Simulation summary

tistarite (titanium(III) oxide) was studied in DFT-r2SCAN, where its density of states within about 0.2 eV of the Fermi energy equals 0.454 states/eV per atom.
Within DFT-r2SCAN, rhombohedral Sn$_{3}$In$_{2}$Cu$_{3}$ in #166 (using the Ag$_{3}$In$_{2}$Sn$_{3}$ cell parameters) (remark: doubtful) is found to have a density of states within about 0.2 eV of the Fermi energy of 0.348 states/eV per atom.
TaMo8 in I4/mmm was studied in DFT-PBEsol, where its density of states within about 0.2 eV of the Fermi energy equals 0.559 states/eV per atom.
Within DFT-PBEsol, orthorhombic Ni$_{2}$CoMoSi$_{5}$ in #44 (under biaxial strain of -1% in the (100) plane) is found to have a density of states within about 0.2 eV of the Fermi energy of 0.549 states/eV per atom, an E$_{strained}$ − E$_{unstrained}$ of 2.888 meV/atom and an average in-plane stress (σ$_{xx}$ + σ$_{yy}$)/2 (tensile > 0) of -3.448 GPa.
Within DFT-r2SCAN, monoclinic strontium mononitride in #12 (+4.5% shear, axes [100] and [010]) is found to have a density of states within about 0.2 eV of the Fermi energy of 0.498 states/eV per atom, an E$_{strained}$ − E$_{unstrained}$ of 2.708 meV/atom and a shear stress τ of 0.897 GPa.
trigonal TaSnTiS$_{6}$ in #156 (uniaxial strain ∥ [11$\bar{2}$0]: -0.5%) was studied in optB88-vdW, where its density of states within about 0.2 eV of the Fermi energy equals 0.308 states/eV per atom, its E$_{strained}$ − E$_{unstrained}$ equals 0.174 meV/atom and its σ (uniaxial, tension positive) equals -0.680 GPa.
Within DFT (LDA), tetragonal PtCo$_{4}$Fe$_{5}$ in #123 (+3.6% axial strain along [001] at fixed cross-section) is found to have a density of states within about 0.2 eV of the Fermi energy of 0.836 states/eV per atom, a spin polarization near the Fermi level of -58.15 % and a largest on-site spin moment of 2.849 Bohr magnetons.
tetragonal WTiN in #129 was studied in DFT-PBEsol, where its density of states within about 0.2 eV of the Fermi energy equals 0.649 states/eV per atom, its modulus of rigidity (Hill average) equals 125.3 GPa, its VRH-averaged elastic modulus E equals 326.4 GPa, its elastic stiffness constant C$_{11}$ equals 427.8 GPa, its elastic stiffness constant C$_{12}$ equals 128.3 GPa and its elastic stiffness constant C$_{13}$ equals 228.1 GPa.
rhombohedral Si$_{3}$W$_{2}$C$_{2}$N$_{3}$ in #160 (P = 16 GPa) was studied in DFT-r2SCAN, where its density of states within about 0.2 eV of the Fermi energy equals 0.173 states/eV per atom.
monoclinic BiNb$_{2}$N$_{6}$ in #12 (using the Nb$_{2}$BiO$_{6}$ cell parameters) was studied in DFT-PBEsol, where its density of states within about 0.2 eV of the Fermi energy equals 0.966 states/eV per atom.
Within TM, MoW in P4/nmm is found to have a density of states within about 0.2 eV of the Fermi energy of 0.525 states/eV per atom and an avg. Fermi velocity v$_{F}$ of 5.146 10⁵ m/s.
Within DFT-PBEsol, Ti3NbC2N2 in R-3m (at 6 GPa) is found to have a density of states within about 0.2 eV of the Fermi energy of 0.355 states/eV per atom.
Within DFT-r2SCAN, trigonal Pt$_{2}$TiLaGe$_{2}$ in #164 (using the LaTiNi$_{2}$Ge$_{2}$ cell parameters) is found to have a density of states within about 0.2 eV of the Fermi energy of 0.533 states/eV per atom.
Within OFR2, tetragonal In$_{4}$YLa$_{3}$ in #123 (uniaxial strain ∥ [100]: +4.5%) is found to have a density of states within about 0.2 eV of the Fermi energy of 0.583 states/eV per atom.
trigonal Pt$_{2}$TiSi$_{6}$ in #164 (using the TiNi$_{2}$Si$_{6}$ cell parameters) was studied in DFT-HSE06, where its density of states within about 0.2 eV of the Fermi energy equals 0.298 states/eV per atom.
Within DFT-r2SCAN, rhombohedral SnAlCo$_{4}$Mn$_{2}$ in #166 is found to have a density of states within about 0.2 eV of the Fermi energy of 0.533 states/eV per atom, a spin polarization near the Fermi level of 20.10 %, a modulus of rigidity (Hill average) of 102.8 GPa, a VRH-averaged elastic modulus E of 258.6 GPa, an elastic stiffness constant C$_{11}$ of 343.1 GPa and an elastic stiffness constant C$_{12}$ of 108.7 GPa.
Within DFT-PBEsol, orthorhombic NiIrMnV in #47 (remark: doubtful) is found to have a density of states within about 0.2 eV of the Fermi energy of 0.795 states/eV per atom, an avg. Fermi velocity v$_{F}$ of 3.279 10⁵ m/s, a spin polarization near the Fermi level of 3.36 %, a largest on-site spin moment of 1.918 Bohr magnetons, a magnetocrystalline anisotropy energy (positive for an easy axis) of -0.144 meV/atom and a K$_{MCA}$ (> 0 for an easy axis) of -1.916 MJ/m³.
orthorhombic ZnTi$_{2}$O in #63 was studied in DFT-HSE06, where its density of states within about 0.2 eV of the Fermi energy equals 0.514 states/eV per atom.
orthorhombic Ag$_{2}$S$_{3}$ in #71 was studied in DFT-r2SCAN, where its density of states within about 0.2 eV of the Fermi energy equals 0.385 states/eV per atom.
Within HISS, rhombohedral Sn$_{4}$ZnNi$_{2}$ in #166 is found to have a density of states within about 0.2 eV of the Fermi energy of 0.292 states/eV per atom.
tetragonal NiPt$_{2}$Ta in #139 was studied in BEEF-vdW, where its density of states within about 0.2 eV of the Fermi energy equals 0.441 states/eV per atom and its avg. Fermi velocity v$_{F}$ equals 4.584 10⁵ m/s.
Within optB88-vdW, orthorhombic Ni$_{2}$S in #63 is found to have a density of states within about 0.2 eV of the Fermi energy of 0.993 states/eV per atom.
Within DFT-r2SCAN, YZnSn in P63/mmc (+1% biaxial strain in the (0001) plane, other dimensions held) is found to have a density of states within about 0.2 eV of the Fermi energy of 0.453 states/eV per atom, an E$_{strained}$ − E$_{unstrained}$ of 2.761 meV/atom and an average in-plane stress (σ$_{xx}$ + σ$_{yy}$)/2 (tensile > 0) of 1.812 GPa.
tetragonal AlCu$_{4}$La$_{5}$ in #123 was studied in DFT-HSE06 (remark: doubtful), where its density of states within about 0.2 eV of the Fermi energy equals 0.527 states/eV per atom.
rhombohedral SnIn$_{2}$AgAu$_{2}$ in #160 (under biaxial strain of -3.6% in the (0001) plane) was studied in DFT-PBEsol, where its density of states within about 0.2 eV of the Fermi energy equals 0.327 states/eV per atom and its average in-plane stress (σ$_{xx}$ + σ$_{yy}$)/2 (tensile > 0) equals -2.745 GPa.
cubic Ir$_{2}$Ti in #227 was studied in OFR2, where its density of states within about 0.2 eV of the Fermi energy equals 1.252 states/eV per atom and its energy difference ΔE with respect to the Cmmm phase equals 438.1 meV/atom.
Within LAK, cubic NiTa$_{3}$ in #223 (remark: doubtful: the average over energy may be far from the value at the Fermi level itself, and can even change the other way) is found to have a density of states within about 0.2 eV of the Fermi energy of 0.928 states/eV per atom.
cubic IrTa$_{7}$ in #200 was studied in M06-SX, where its density of states within about 0.2 eV of the Fermi energy equals 0.428 states/eV per atom.
Within DFT-PBEsol, monoclinic Au$_{6}$MnHf in #12 (uniaxial strain ∥ [010]: +3.6%) is found to have a density of states within about 0.2 eV of the Fermi energy of 0.424 states/eV per atom, a spin polarization near the Fermi level of -11.53 %, a largest on-site spin moment of 4.095 Bohr magnetons, an E$_{strained}$ − E$_{unstrained}$ of 4.990 meV/atom and a σ (uniaxial, tension positive) of 2.660 GPa.
Within HISS, tetragonal AlNb$_{2}$Ti in #131 (using the TiNb$_{2}$Sn cell parameters) is found to have a density of states within about 0.2 eV of the Fermi energy of 0.998 states/eV per atom.
Sc4PSeS2 in P2/m (+2% biaxial strain in the (100) plane, other dimensions held) was studied in DFT-PBEsol, where its density of states within about 0.2 eV of the Fermi energy equals 0.447 states/eV per atom, its E$_{strained}$ − E$_{unstrained}$ equals 9.436 meV/atom and its average in-plane stress (σ$_{xx}$ + σ$_{yy}$)/2 (tensile > 0) equals 4.175 GPa.
Within DFT (LDA), tetragonal NbOF$_{2}$ in #123 is found to have a density of states within about 0.2 eV of the Fermi energy of 0.409 states/eV per atom, an avg. Fermi velocity v$_{F}$ of 4.959 10⁵ m/s, a modulus of rigidity (Hill average) of 57.17 GPa, a VRH-averaged elastic modulus E of 152.8 GPa, an elastic stiffness constant C$_{11}$ of 349.4 GPa and an elastic stiffness constant C$_{12}$ of 22.28 GPa.